Crystal & Space group & System & Method & Remark & Result \\
\hline
tetragonal SiS2 & I-42d & at 3 GPa & MS1 & - & hole effective mass m$_{h}$* harmonically averaged over directions 1.089 m₀ \\
hexagonal InGaO$_{3}$ & P6$_{1}$, #169 & -2% uniaxial strain along [0001] & DFT (PBEsol) & doubtful & hole effective mass m$_{h}$* harmonically averaged over directions 6.468 m₀ \\
orthorhombic Pb$_{4}$GaTaO$_{8}$ & Cmmm, #65 & - & mBJ & - & hole effective mass m$_{h}$* harmonically averaged over directions 0.695 m₀ \\
monoclinic C$_{12}$H$_{4}$Cl$_{4}$S$_{4}$ & P2$_{1}$/c, #14 & at 3 GPa & r2SCAN+D3(BJ)-ATM & - & hole effective mass m$_{h}$* harmonically averaged over directions 4.489 m₀ \\
triclinic CuAg$_{3}$Hg$_{2}$Si$_{2}$S$_{8}$ & P1, #1 & at 1.5 GPa & BEEF-vdW & - & hole effective mass m$_{h}$* harmonically averaged over directions 0.720 m₀ \\
ordered GaTe₀.₂₅Se₀.₂₅S₀.₅ & - & nanosheet, uniaxially strained by -1.5% along a shortest lattice vector & DFT (PBEsol) & - & hole effective mass m$_{h}$* harmonically averaged over directions 0.204 m₀; energy relative to the unstrained structure 1.730 meV/atom; σ$_{2D}$ (uniaxial, tensile positive) -1.152 N/m \\
orthorhombic TlAuSe & Cmcm, #63 & - & DFT (PBEsol) & - & hole effective mass m$_{h}$* harmonically averaged over directions 0.587 m₀ \\
LaY2O4I & P4/mmm & - & BEEF-vdW & doubtful & hole effective mass m$_{h}$* harmonically averaged over directions 1.446 m₀ \\
Li3PSe4 & Pmn21 & -2.4% biaxial strain in the (010) plane & HSE06 hybrid DFT & doubtful & hole effective mass m$_{h}$* harmonically averaged over directions 1.283 m₀ \\
cubic krypton (Kr) & Fm$\bar{3}$m, #225 & at 3 GPa & revTPSS & - & hole effective mass m$_{h}$* harmonically averaged over directions 1.320 m₀ \\
monoclinic C$_{2}$H$_{3}$AgClN & P2$_{1}$/m, #11 & at 1.5 GPa & r2SCAN+D3(BJ) & - & hole effective mass m$_{h}$* harmonically averaged over directions 1.985 m₀ \\
LiTlO & Pmmn & - & vdW-DF-C09 & doubtful & hole effective mass m$_{h}$* harmonically averaged over directions 0.553 m₀ \\
monoclinic Na$_{2}$Li$_{2}$MgZnTe$_{4}$ & Cm, #8 & - & DFT (PBEsol) & - & hole effective mass m$_{h}$* harmonically averaged over directions 0.494 m₀ \\
Te₂SeSO₈ & Cm, monoclinic & uniaxial strain ε = +0.5% along [010] & GLLB-SC & doubtful & hole effective mass m$_{h}$* harmonically averaged over directions 4.094 m₀ \\
monoclinic Na$_{2}$MgZrSeS$_{3}$ & Pm, #6 & - & DFT (PBEsol) & - & hole effective mass m$_{h}$* harmonically averaged over directions 0.594 m₀; arithmetic mean of the Voigt and Reuss shear moduli 30.77 GPa; aggregate Young's modulus Y (VRH) 76.64 GPa; ν$_{VRH}$ 0.245; longitudinal wave speed c$_{L}$ in a polycrystal 5.173 km/s \\
monoclinic GaNF & C2/m, #12 & - & DFT-LDA & - & hole effective mass m$_{h}$* harmonically averaged over directions 1.499 m₀ \\
tetragonal BaSrZr$_{2}$O$_{6}$ & P4mm, #99 & on the lattice of BaSrTi2O6 & DFT (PBEsol) & - & hole effective mass m$_{h}$* harmonically averaged over directions 0.616 m₀ \\
r-BN & R3m & +4.5% shear strain between [1-100] and [11-20] & r2SCAN+rVV10 & doubtful & hole effective mass m$_{h}$* harmonically averaged over directions 0.927 m₀ \\
rhombohedral BaSrSn$_{2}$F$_{12}$ & R$\bar{3}$m, #166 & - & DFT (PBEsol) & doubtful & hole effective mass m$_{h}$* harmonically averaged over directions 3.184 m₀ \\
monoclinic In$_{3}$Al$_{2}$PSb$_{4}$ & C2, #5 & -3% biaxial strain in the (001) plane & SCAN & - & hole effective mass m$_{h}$* harmonically averaged over directions 0.140 m₀ \\
tetragonal Cs$_{2}$MnF$_{2}$Br$_{4}$ & I4/mmm, #139 & - & r2SCAN meta-GGA & doubtful & hole effective mass m$_{h}$* harmonically averaged over directions 1.116 m₀ \\
monoclinic Pb$_{5}$SnS$_{5}$Se & Pm, #6 & - & mBJ & doubtful & hole effective mass m$_{h}$* harmonically averaged over directions 0.163 m₀ \\
ZnAlInS2Te2 & C2 & - & DFT (PBEsol) & - & hole effective mass m$_{h}$* harmonically averaged over directions 0.294 m₀ \\
In3Ga5P6As2 & R3m & - & r2SCAN meta-GGA & - & hole effective mass m$_{h}$* harmonically averaged over directions 0.273 m₀ \\